DFT results

| compound | space group | system | functional | remark | result |
|---|---|---|---|---|---|
| Ga2O9V4 | C2/c, no. 15 | - | r2SCAN+U and HSE06 | - | highest polar longitudinal optical phonon frequency 742 1/cm |
| Nb2O3 | R-3 | electrons | r2SCAN + spin-orbit coupling | The undoped crystal's own electrons and holes change the coefficient by 10 μV/K or more up to 10¹⁹ per cm³ at 300 K, up to 10²¹ at 600 K and up to 10²¹ at 900 K, and the second set's often at heavier doping and lower temperature too. Those values, of which some even have their sign reversed, hang on the gap, and on giving electrons and holes the same relaxation time. r2SCAN usually makes a gap too narrow. HSE06 gives these bands a gap of 0.49 eV; The electrons are so heavy that they may hop rather than move in bands, which the calculation assumes | (PF/τ)_max (300 K) 12 ×10¹⁰ W/(m K² s); (PF/τ)_max (600 K) 13 ×10¹⁰ W/(m K² s); (PF/τ)_max (900 K) 6.2 ×10¹⁰ W/(m K² s) |
| B3CsO5 | P2_12_12_1, no. 19 | at 300 K | r2SCAN meta-GGA | - | frequency ω at which the normalized cumulative κL of 100 nm grains reaches 50% 176 1/cm; frequency ω at which the normalized cumulative κL of 100 nm grains reaches 90% 595 1/cm |
| Mg2OS | Pmmn | - | r2SCAN meta-GGA | - | single-axis rms displacement u_rms (Mg, 0 K) 0.055 angstrom; single-axis rms displacement u_rms (O, 0 K) 0.052 angstrom; single-axis rms displacement u_rms (S, 0 K) 0.050 angstrom |
| AgS2Tm | I4_1md, no. 109 | - | r2SCAN meta-GGA | - | shortest Tm–S bond length 2.67 angstrom; shortest Ag–S bond length 2.68 angstrom |
| SrAl2Si2 | P-3m1 | holes | r2SCAN + spin-orbit coupling | The undoped crystal's own electrons and holes change the coefficient by 10 μV/K or more up to 10²⁰ per cm³ at 300 K, up to 10²⁰ at 600 K and up to 10²¹ at 900 K, and the second set's often at heavier doping and lower temperature too. Those values, of which some even have their sign reversed, hang on the overlap, and on giving electrons and holes the same relaxation time. r2SCAN can close a real gap. HSE06 gives these bands no gap | Seebeck coefficient at 300 K and a carrier concentration of 1e+18 cm⁻³ -34 μV K⁻¹; Seebeck coefficient at 300 K and a carrier concentration of 1e+19 cm⁻³ -34 μV K⁻¹; Seebeck coefficient at 300 K and a carrier concentration of 1e+20 cm⁻³ -25 μV K⁻¹; Seebeck coefficient at 300 K and a carrier concentration of 1e+21 cm⁻³ 36 μV K⁻¹ |
| Al3ITe3 | Pnma, no. 62 | - | r2SCAN+rVV10 | - | u_rms(I) along a at 298 K 0.137 angstrom; rms displacement of I along the b axis at 298 K 0.162 angstrom; root-mean-square displacement of iodine along the c axis at 298 K 0.172 angstrom |
| rhombohedral In2O3 | - | at 300 K | r2SCAN meta-GGA | - | frequency at 50% cumulative lattice thermal conductivity 58 1/cm; frequency at 90% cumulative lattice thermal conductivity 162 1/cm |
| BaZn(CO3)F2 | P63/m | holes | HSE06 + spin-orbit coupling | The holes are so heavy that they may hop rather than move in bands, which the calculation assumes | Seebeck coefficient at 600 K and a carrier concentration of 1e+18 cm⁻³ 858 μV K⁻¹; Seebeck coefficient at 600 K and a carrier concentration of 1e+19 cm⁻³ 660 μV K⁻¹; Seebeck coefficient at 600 K and a carrier concentration of 1e+20 cm⁻³ 461 μV K⁻¹; Seebeck coefficient at 600 K and a carrier concentration of 1e+21 cm⁻³ 259 μV K⁻¹ |
| Li2EuGeS4 | I-42m | - | r2SCAN and HSE06 | - | static dielectric constant 9.4 |
| Ba2BrH3 | P-3m1, no. 164 | at 300 K | r2SCAN meta-GGA | - | a-axis κph within one 100 nm crystallite 2.3 W/m-K; b-axis κph within one 100 nm crystallite 2.3 W/m-K; κL ∥ c (within one 100 nm grain) 1.9 W/m-K |
| pyrochlore Gd2Ir2O7 | - | - | r2SCAN meta-GGA | - | single-axis rms displacement u_rms (Gd, 298 K) 0.074 angstrom; single-axis rms displacement u_rms (Ir, 298 K) 0.048 angstrom; single-axis rms displacement u_rms (O, 298 K) 0.072 angstrom |